Calculated properties

With scalar-relativistic ωB97M-V, we obtain for an isolated pair of neutral Y and Pb atoms (lowest electronic state found, relative to the separate atoms) (remark: not checked against measurements) a V(r = 0.8 Å) of 732.5 eV, a V(r = 0.9 Å) of 452.5 eV and a V(r = 1 Å) of 288.1 eV. Calculations on an isolated pair of neutral Y and Bi atoms (lowest electronic state found, relative to the separate atoms) with scalar-relativistic r2SCAN (remark: not checked against measurements) yield a V(r = 0.35 Å) of 10900.2 eV, a V(r = 0.4 Å) of 7515.3 eV, a V(r = 0.45 Å) of 5270.6 eV, a V(r = 0.5 Å) of 3779.5 eV, a V(r = 0.6 Å) of 2091.9 eV and a V(r = 0.7 Å) of 1235.7 eV. With scalar-relativistic Hartree-Fock, we obtain for the Ca + Ge system (two neutral atoms in free space) (lowest electronic state found, relative to the separated-atom limit) (remark: not checked against measurements) a V(r = 1.8 Å) of 6.948 eV, a V(r = 2 Å) of 3.528 eV, a V(r = 2.2 Å) of 1.049 eV and a V(r = 2.4 Å) of -0.298 eV. Calculations on the Ca + Sn system (two neutral atoms in free space) (lowest electronic state found, relative to the separated-atom limit) with scalar-relativistic PBE0 (remark: not checked against measurements) yield a V(r = 1.2 Å) of 76.00 eV, a V(r = 1.3 Å) of 52.09 eV, a V(r = 1.4 Å) of 35.69 eV, a V(r = 1.5 Å) of 24.52 eV, a V(r = 1.6 Å) of 16.93 eV and a V(r = 1.8 Å) of 8.198 eV. With scalar-relativistic Hartree-Fock, we obtain for the Sn + Ir system (two neutral atoms in free space) (lowest electronic state found, relative to the separated-atom limit) (remark: not checked against measurements; lacks spin-orbit coupling, which matters here) a V(r = 1.8 Å) of 9.189 eV, a V(r = 2 Å) of 2.707 eV and a V(r = 2.2 Å) of 0.170 eV. Calculations on an isolated pair of neutral Li and N atoms (lowest electronic state found, relative to the separate atoms) with scalar-relativistic PBE0 (remark: not checked against measurements) yield a V(r = 0.6 Å) of 35.42 eV, a V(r = 0.7 Å) of 22.62 eV, a V(r = 0.8 Å) of 15.16 eV, a V(r = 0.9 Å) of 10.24 eV, a V(r = 1 Å) of 6.818 eV and a V(r = 1.1 Å) of 4.368 eV. With scalar-relativistic CCSD(T), we obtain for the Ti + Mo system (two neutral atoms in free space) (lowest electronic state found, relative to the separated-atom limit) (remark: not checked against measurements) a V(r = 0.8 Å) of 300.3 eV, a V(r = 0.9 Å) of 173.8 eV, a V(r = 1 Å) of 102.4 eV, a V(r = 1.1 Å) of 60.41 eV, a V(r = 1.2 Å) of 34.80 eV and a V(r = 1.3 Å) of 18.90 eV. With scalar-relativistic PBE0, we obtain for an isolated pair of neutral Mg and Lu atoms (lowest electronic state found, relative to the separate atoms) (remark: not checked against measurements) a V(r = 1.2 Å) of 48.72 eV, a V(r = 1.3 Å) of 33.58 eV, a V(r = 1.4 Å) of 23.35 eV, a V(r = 1.5 Å) of 16.58 eV, a V(r = 1.6 Å) of 12.03 eV and a V(r = 1.8 Å) of 6.644 eV. Calculations on an isolated pair of neutral Ar and As atoms (lowest electronic state found, relative to the separate atoms) with scalar-relativistic Hartree-Fock (remark: not checked against measurements) yield a V(r = 3 Å) of 0.380 eV, a V(r = 3.25 Å) of 0.188 eV and a V(r = 3.5 Å) of 0.092 eV. With scalar-relativistic r2SCAN, we obtain for the Ar + Re system (two neutral atoms in free space) (lowest electronic state found, relative to the separated-atom limit) (remark: not checked against measurements) a V(r = 0.7 Å) of 597.0 eV, a V(r = 0.8 Å) of 362.4 eV and a V(r = 0.9 Å) of 223.8 eV. With scalar-relativistic PBE0, we obtain for an isolated pair of neutral B and Cu atoms (lowest electronic state found, relative to the separate atoms) (remark: not checked against measurements) a V(r = 0.8 Å) of 52.95 eV, a V(r = 0.9 Å) of 31.33 eV, a V(r = 1 Å) of 18.81 eV, a V(r = 1.1 Å) of 11.09 eV, a V(r = 1.2 Å) of 6.136 eV and a V(r = 1.3 Å) of 2.909 eV. With scalar-relativistic r2SCAN, we obtain for an isolated pair of neutral W and Au atoms (lowest electronic state found, relative to the separate atoms) (remark: not checked against measurements; lacks spin-orbit coupling, which matters here) a V(r = 1.8 Å) of 5.728 eV, a V(r = 2 Å) of 0.229 eV, a V(r = 2.2 Å) of -1.940 eV and a V(r = 2.4 Å) of -2.599 eV. Calculations on the Fe + Y system (two neutral atoms in free space) (lowest electronic state found, relative to the separated-atom limit) with scalar-relativistic MP2 (remark: not checked against measurements; far from CCSD(T), as second order isn't enough) yield a V(r = 1.2 Å) of 30.24 eV and a V(r = 1.3 Å) of 14.68 eV. Calculations on the In + Bi system (two neutral atoms in free space) (lowest electronic state found, relative to the separated-atom limit) with scalar-relativistic r2SCAN (remark: not checked against measurements; lacks spin-orbit coupling, which matters here) yield a V(r = 1.2 Å) of 146.4 eV, a V(r = 1.3 Å) of 94.55 eV, a V(r = 1.4 Å) of 61.44 eV, a V(r = 1.5 Å) of 40.06 eV, a V(r = 1.6 Å) of 26.09 eV and a V(r = 1.8 Å) of 10.72 eV. With scalar-relativistic MP2, we obtain for the Ca + Ba system (two neutral atoms in free space) (lowest electronic state found, relative to the separated-atom limit) (remark: not checked against measurements; the basis may hold a barely bound electron too tightly) a V(r = 0.6 Å) of 1061.5 eV. Calculations on the He + Mn system (two neutral atoms in free space) (lowest electronic state found, relative to the separated-atom limit) with scalar-relativistic ωB97M-V (remark: not checked against measurements) yield a V(r = 1.2 Å) of 5.966 eV, a V(r = 1.3 Å) of 4.213 eV, a V(r = 1.4 Å) of 3.037 eV, a V(r = 1.5 Å) of 2.274 eV, a V(r = 1.6 Å) of 1.762 eV and a V(r = 1.8 Å) of 1.133 eV. With scalar-relativistic PBE0, we obtain for the I + Pt system (two neutral atoms in free space) (lowest electronic state found, relative to the separated-atom limit) (remark: not checked against measurements; lacks spin-orbit coupling, which matters here) a V(r = 1.2 Å) of 136.3 eV, a V(r = 1.3 Å) of 86.79 eV, a V(r = 1.4 Å) of 54.53 eV, a V(r = 1.5 Å) of 33.71 eV, a V(r = 1.6 Å) of 20.18 eV and a V(r = 1.8 Å) of 5.663 eV. Calculations on the Mn + Tc system (two neutral atoms in free space) (lowest electronic state found, relative to the separated-atom limit) with scalar-relativistic PBE0 (remark: not checked against measurements) yield a V(r = 0.6 Å) of 974.0 eV, a V(r = 0.7 Å) of 527.5 eV, a V(r = 0.8 Å) of 291.6 eV, a V(r = 0.9 Å) of 166.9 eV, a V(r = 1 Å) of 97.36 eV and a V(r = 1.1 Å) of 56.81 eV. With scalar-relativistic LDA, we obtain for the In + Hf system (two neutral atoms in free space) (lowest electronic state found, relative to the separated-atom limit) (remark: not checked against measurements) a V(r = 0.9 Å) of 414.0 eV and a V(r = 1 Å) of 258.6 eV. Calculations on an isolated pair of neutral P and Cd atoms (lowest electronic state found, relative to the separate atoms) with scalar-relativistic CCSD(T) (remark: not checked against measurements) yield a V(r = 2.4 Å) of 0.135 eV and a V(r = 2.6 Å) of -0.021 eV. Calculations on the Tc + Pb system (two neutral atoms in free space) (lowest electronic state found, relative to the separated-atom limit) with scalar-relativistic r2SCAN (remark: not checked against measurements) yield a V(r = 0.4 Å) of 7981.1 eV, a V(r = 0.45 Å) of 5573.8 eV, a V(r = 0.5 Å) of 4003.3 eV, a V(r = 0.6 Å) of 2217.5 eV, a V(r = 0.7 Å) of 1289.3 eV and a V(r = 0.8 Å) of 763.4 eV. With scalar-relativistic Hartree-Fock, we obtain for an isolated pair of neutral N and Tc atoms (lowest electronic state found, relative to the separate atoms) (remark: not checked against measurements) a V(r = 0.45 Å) of 838.4 eV, a V(r = 0.5 Å) of 623.4 eV, a V(r = 0.6 Å) of 355.1 eV, a V(r = 0.7 Å) of 200.5 eV, a V(r = 0.8 Å) of 110.8 eV and a V(r = 0.9 Å) of 60.96 eV. With scalar-relativistic MP2, we obtain for the Sr + Cd system (two neutral atoms in free space) (lowest electronic state found, relative to the separated-atom limit) (remark: not checked against measurements) a V(r = 1 Å) of 213.6 eV, a V(r = 1.1 Å) of 138.7 eV, a V(r = 1.2 Å) of 92.64 eV, a V(r = 1.3 Å) of 63.14 eV, a V(r = 1.4 Å) of 43.75 eV and a V(r = 1.5 Å) of 30.81 eV. With scalar-relativistic r2SCAN, we obtain for the Cr + Fe system (two neutral atoms in free space) (lowest electronic state found, relative to the separated-atom limit) (remark: not checked against measurements) a V(r = 0.2 Å) of 11441.0 eV, a V(r = 0.25 Å) of 6944.9 eV, a V(r = 0.3 Å) of 4443.9 eV, a V(r = 0.35 Å) of 2998.5 eV, a V(r = 0.4 Å) of 2119.4 eV and a V(r = 0.45 Å) of 1535.5 eV.